Crystal; System; Theory; Remark; Excess stress per face along the cell's 5.26 Å edge (positive if tensile) [N/m]; Excess stress per face perpendicular to the cell's 5.26 Å edge (positive if tensile) [N/m]; Magnitude of the shear excess stress per face along the cell's 5.26 Å edge [N/m]
freestanding (001)-oriented antipolar Pbca ZrO₂ thin film with a thickness of 2 cation layers; indexed on a 10.1 × 5.3 × 5.1 Å cell, bare; r2SCAN+rVV10; "not checked against measurements; the film left that phase as it relaxed, and what it became depends on the search"; 1.60; 0.63; 4.75